Computed values

PBE predicts that ordered Ta0.5Nb0.5Co3 (P4/mmm, no. 123) (+2.4% uniaxial strain along [001]) has a density of states within about 0.2 eV of the Fermi level of 1.064 states/eV per atom, an energy relative to the unstrained cell of 5.585 meV/atom and a uniaxial stress, positive in tension of 6.187 GPa.
MS2 gives ZrTi2N3 (Immm, no. 71) a density of states within about 0.2 eV of the Fermi level of 0.412 states/eV per atom.
revPBE predicts that Zr2Ti3N5 (I4/mmm) (+1.5% biaxial strain in the (001) plane, other dimensions held) has a density of states within about 0.2 eV of the Fermi level of 0.438 states/eV per atom.
PBEsol gives CuNiSeTe (R3m, no. 160) (at 8 GPa) a density of states within about 0.2 eV of the Fermi level of 0.585 states/eV per atom and a mean Fermi velocity of 5.798 10⁵ m/s.
WC predicts that LaFe3Sn2 (P6/mmm, no. 191) has a density of states within about 0.2 eV of the Fermi level of 1.021 states/eV per atom, a spin polarisation near the Fermi level of -20.76 % and a largest spin moment on one atom of 2.335 μB.
PW91 gives CoNiAs2 (P-3m1, no. 164) (-0.8% uniaxial strain along [11-20]) a density of states within about 0.2 eV of the Fermi level of 0.674 states/eV per atom and a mean Fermi velocity of 4.357 10⁵ m/s.
r²SCAN predicts that ZnSbAsO (P4/nmm, no. 129) (at 12 GPa) has a density of states within about 0.2 eV of the Fermi level of 0.058 states/eV per atom.
r²SCAN predicts that Pb2SnTiS6 (Pm, no. 6) has a density of states within about 0.2 eV of the Fermi level of 0.087 states/eV per atom.
PBEsol gives FeCoB2 (P2_1/m, no. 11) (+3% uniaxial strain along [001]) a density of states within about 0.2 eV of the Fermi level of 0.654 states/eV per atom, a spin polarisation near the Fermi level of -64.79 %, a largest spin moment on one atom of 1.074 μB, an energy relative to the unstrained cell of 4.713 meV/atom and a uniaxial stress, positive in tension of 7.100 GPa.
PBE gives ordered LiMg0.5Cd0.5 (P6_3/mmc, no. 194) a density of states within about 0.2 eV of the Fermi level of 0.465 states/eV per atom.
r²SCAN predicts that CoNiTe2 (P-3m1, no. 164) has a density of states within about 0.2 eV of the Fermi level of 0.677 states/eV per atom and a mean Fermi velocity of 3.578 10⁵ m/s.
LDA gives NbWS2Se2 (P-6m2, no. 187) a density of states within about 0.2 eV of the Fermi level of 0.483 states/eV per atom.
PBE gives IrPd2NiGe2 (P-4m2, no. 115) a density of states within about 0.2 eV of the Fermi level of 0.386 states/eV per atom.
PW91 predicts that RuRhGa2 (P4/mmm, no. 123) has a density of states within about 0.2 eV of the Fermi level of 0.340 states/eV per atom and a mean Fermi velocity of 6.227 10⁵ m/s.
PBEsol gives Ag2CoSnS4 (I-42m, no. 121) a density of states within about 0.2 eV of the Fermi level of 0.443 states/eV per atom, a spin polarisation near the Fermi level of -56.76 % and a largest spin moment on one atom of 1.934 μB.
PBEsol predicts that Pb2HfRuO6 (Fm-3m, no. 225) has a density of states within about 0.2 eV of the Fermi level of 0.303 states/eV per atom, a spin polarisation near the Fermi level of -76.87 % and a largest spin moment on one atom of 1.357 μB.
PBEsol predicts that AgAuCl2 (P3m1, no. 156) (remark: doubtful) has a density of states within about 0.2 eV of the Fermi level of 0.227 states/eV per atom.
r²SCAN gives eta2-AlCu (+1.6% biaxial strain in the (100) plane) a density of states within about 0.2 eV of the Fermi level of 0.204 states/eV per atom.
PBE+SOC gives Ru5Pt (P-6m2, no. 187) (+1.5% biaxial strain in the (0001) plane) a density of states within about 0.2 eV of the Fermi level of 1.000 states/eV per atom.
rSCAN gives WTaGeSi3 (Cm, no. 8) a density of states within about 0.2 eV of the Fermi level of 0.223 states/eV per atom.
LDA gives L10 NiFe (P4/mmm, no. 123) a density of states within about 0.2 eV of the Fermi level of 0.800 states/eV per atom, a mean Fermi velocity of 3.706 10⁵ m/s, a spin polarisation near the Fermi level of -2.80 % and a largest spin moment on one atom of 2.279 μB. Experimentally, Fe0.5Ni0.5 (alloy, Fm-3m) has an ordered moment of 2.54 μB (single crystal, for Fe, 300 K, disordered, neutron scattering).
optB86b-vdW gives SnAl7 (P4/mmm, no. 123) (remark: doubtful) a density of states within about 0.2 eV of the Fermi level of 0.394 states/eV per atom.
WC gives Fe2PtPdNi4 (Pmmm, no. 47) (+2% biaxial strain in the (001) plane) a density of states within about 0.2 eV of the Fermi level of 0.807 states/eV per atom, a spin polarisation near the Fermi level of -61.61 % and a largest spin moment on one atom of 3.028 μB.
RPBE gives CaCo2CO (Fmmm, no. 69) a density of states within about 0.2 eV of the Fermi level of 0.486 states/eV per atom.